tetragonal MgVPd$_{14}$ (P4/mmm, tetragonal), neutral Pd vacancy (Vac$_{Pd}$) (site 2 of 5), 32-atom simulation cell, with respect to the elemental phases / r2SCAN / formation enthalpy 1.19 eV
PtNi3O6 (R3), neutral Cu interstitial, 40-atom cell, from the pure elements / r2SCAN (remark: doubtful) / formation enthalpy 1.95 eV